First-principles data

When (112̄0) cleavage of carbon (P6₃/mmc) (graphitic polymorph, split between adjacent atomic planes 1.23 Å apart in the bulk) is calculated with r2SCAN+rVV10 (remark: not checked against measurements), the rigid work of separation (both faces together, unrelaxed) is 13.06 J/m², the peak traction (in rigid separation) is 117.7 GPa, the opening at the peak traction is 0.5 Å and the rigid work of separation per broken bond is 5.78 eV.

When a Si dangling bond (backed by three Si, a centre of the Pb family) with added OH near the interface of SiO2 on Si(001) (model 3) (0.9 Å into the Si from interface 1) is calculated with DFT-HSE06 (remark: one site in one model; one charge is only metastable; a lower structure may be missing; the passivant also bonds to other atoms; includes a wider rearrangement of the stack; its rebonding leaves an atom further out short of a bond; its depth differs with its charge; this method missed its lab check), the transition level above valence band of Si (+2/0) is -0.77 eV and the transition level above valence band of Si (+1/0) is -1.43 eV.

We ran r2SCAN+rVV10 on the Ti/o-Hf₀.₅Zr₀.₅O₂/Ti stack in short circuit ((001)-oriented Pca2_1 film, (0001)-oriented metal) (8 cation planes thick, ordered alloy, hcp Ti strained to fit the film, abrupt single-domain model, polarization counted from cubic fluorite, polarized from bottom to top, with one O moved from the film's outermost layer into the electrode at the bottom interface, one per 79 Å², neutral cell, planes counted from the interface that the polarization points away from) (remark: not checked against measurements; the film became distorted at an interface) and found that its mean cation Bader charge in cation plane 7 is 2.54 e and its mean cation Bader charge in cation plane 8 is 1.95 e.

We ran r2SCAN ΔSCF on the lanthanum-tin pair (La_Hf–Sn_Hf) in m-hafnium oxide (charge -1, atom: O with 1 Sn at 1.97 Å, 1 Hf at 2.06 Å and 1 La at 2.26 Å, 2.0 Å from the defect) (remark: such values missed their lab check) and found that its core-level O 1s binding-energy shift (relative to the same site in the perfect crystal) is -0.36 eV, its core-level O 1s binding-energy shift (relative to the mean over O's sites in the perfect crystal) is -0.60 eV, its initial-state part of the O 1s shift (relative to the same site in the perfect crystal) is -0.33 eV and its final-state (screening) part of the O 1s shift (relative to the same site in the perfect crystal) is -0.03 eV.